Computed values

ωB97M-V/SMD//B3LYP-D4 predicts that the third transition state in the aqueous cleavage of the B-O bond of B(OH)2-OSi(OH)3 (a cluster model of borosilicate glass) by HF (2 further explicit waters, etchant at 1 mol/L, associative path; at this point: B-O breaks) has a Wiberg bond index (WBI) for the B-O bond to the departing group of 0.30, a partial charge on the central B from IAO population analysis of 1.00 e and an IAO-derived partial atomic charge on the O being displaced of -0.83 e.
ωB97M-V/SMD//B3LYP-D4 gives the intermediate in the aqueous cleavage of the B-O bond of B(OH)2-OSi(OH)3 (a cluster model of borosilicate glass) by H3PO4 (1 further explicit water, etchant at 1 mol/L, associative path; at this point: adduct) a Wiberg bond index (WBI) for the B-O bond to the departing group of 0.78, a partial charge on the central B from IAO population analysis of 0.90 e and an IAO-derived partial atomic charge on the O being displaced of -0.90 e.